Simulation summary

C40 Al2W by DFT-r2SCAN → volume 15 A^3/atom
cubic Al2MgSc (#225) by DFT-r2SCAN → net spin moment 0.0 μ_B/atom
Cs2MgSiO4 (Cmc21) by DFT-PBE → E_f -2.4 eV/atom
CaFeGe (P4/nmm) by DFT-r2SCAN → ρ_calc 4.65 g/cm³, cohesive energy 3.95 eV/atom, electronic DOS g(EF) 0.017 per eV per atom
tetragonal GaFeMgS4 (#82) by DFT-r2SCAN → E_f -0.9 eV/atom
tetragonal AlCoRbAs2 (#131) by r²SCAN+rVV10 → theoretical smallest direct band-gap energy Eg,dir 0.74 eV
orthorhombic MnBaSbAs (#44) by r²SCAN+rVV10 → E_f -0.9 eV/atom
tetragonal Sr2CuO5C (#113) by DFT-r2SCAN → volume 13 A^3/atom